When the reaction N-H* + HfCp(NMe2)3 → N-Hf(C5H5)(NMe2)2* + HNMe2 (HfCp(NMe2)3 = (cyclopentadienyl)tris(dimethylamido)hafnium) on (111)-oriented TiN terminated by a full monolayer of NH instead of the next plane of nitrogen (cell footprint 0.93 nm²) is calculated with r2SCAN+rVV10 (remark: not checked against measurements), the overall energy change of reaction from isolated reactants to isolated products is -0.46 eV. We ran transition-state theory on optB88-vdW//r2SCAN+rVV10 on the reaction RuEt(CO)2* + H2 → RuH(CO)2* + C2H6 on amorphous HfO2 with 6.7 OH per nm², carrying the product of O-H* + RuCpEt(CO)2 → O-RuEt(CO)2* + CpH (1.19 nm² supercell, gas pressure 10 Pa) (remark: not checked against measurements; one patch of a glass that a learned potential made; the precursor's own reaction is doubtful) and found that its common logarithm of the rate coefficient for the reverse process (per second) at 250 °C is 2.8 and its log10 of the probability of reaction per gas-surface collision at 250 °C is -8.3. We ran ωB97M-V//r2SCAN+rVV10 on the reaction O-H* + AlH3(NMe3) → O-AlH2(NMe3)* + H2 (AlH3(NMe3) = trihydrido(trimethylamine)aluminium) on amorphous SiO2 with 4.1 OH/nm² (cell footprint 1.45 nm²) (remark: r2SCAN+rVV10 missed its lab check on barriers; one patch of a glass that a learned potential made; the slab has a lower form) and found that its activation barrier relative to the adsorbed state is 0.57 eV and its transition-state level, with the zero of energy at the separated reactants is -0.58 eV. When the reaction HfCl4 → HfCl3* + Cl* at a full inhibitor layer of butanoic acid (bound by nPrCOOH → C4H7O2* + ½ H2; 6.1 per nm²), less one molecule per cell, on Cu(111) (clean surface) (1.48 nm² supercell, gas pressure 10 Pa) is calculated with transition-state theory on r2SCAN+rVV10 (remark: not checked against measurements; from a constrained structure, not a true saddle; the inhibitors move aside, over an unknown barrier; the top may be a constrained point on the way into the layer; with estimated vibrations), the log10 of the net rate per site in s⁻¹ at 150 °C, ignoring competing reactions is -4.1, the log10 of the net rate per site in s⁻¹ at 250 °C, ignoring competing reactions is -3.4 and the log10 of the net rate per site in s⁻¹ at 350 °C, ignoring competing reactions is -2.9. We ran rev-vdW-DF2//r2SCAN+rVV10 on H2O adsorbed on a full inhibitor layer of (diethylamino)trimethylsilane (bound by SiMe3(NEt2) → SiC7H18N* + ½ H2; 1.9 per nm²) on bare Ru(0001) (1.57 nm² cell) (remark: r2SCAN+rVV10 missed its lab check on layers' densities and losses; includes a rearrangement of the surface) and found that its molecular adsorption energy (negative if bound) is -0.04 eV.